When the MgCdSeTe(010) surface (No. 9) (17.6 Å thick film) is calculated with r2SCAN, the conduction band minimum below the vacuum level is 3.76 eV.
We ran optB88-vdW on the AuAlS₂(10-10) surface (No. 166) (10.2 Å thick film) and found that its conduction band minimum below the vacuum level is 5.90 eV.
When the In₂Ga₃PSb₄(11-20) surface (No. 160) (4.3 Å thick film) is calculated with HSE06, the conduction band minimum below the vacuum level is 3.59 eV.
When the ScIn₂N₃(010) surface (No. 71) (11.6 Å thick film) is calculated with r²SCAN+rVV10+SOC, the conduction band minimum below the vacuum level is 3.23 eV.
We ran AM05 on a (110) thin film of tin selenide (with a thickness of about 8 Å) and found that its conduction band minimum below the vacuum level is 3.77 eV.
We ran rVV10 on a sheet of HfPt2S6 (R-3) (1 layer) and found that its conduction band minimum below the vacuum level is 4.84 eV.
When the ordered PbSe₀.₅Te₀.₅(001) surface (No. 129) (12.6 Å thick film) is calculated with r2SCAN, the conduction band minimum below the vacuum level is 3.68 eV.
When the Mg₂CdS₂Se(010) surface (No. 36) (10.7 Å thick film) is calculated with SCAN, the conduction band minimum below the vacuum level is 3.55 eV.